## Mg<sub>14</sub>CdZnO<sub>16</sub> [P4/mmm]
DFT-r2SCAN results
elastic shear modulus: 119 GPa
E: 289 GPa

## CaNiPd<sub>3</sub>O<sub>8</sub> [R-3m]
DFT-r2SCAN results
theoretical direct gap E<sub>g</sub>^dir: 1.32 eV
theoretical band gap with SOC: 1.31 eV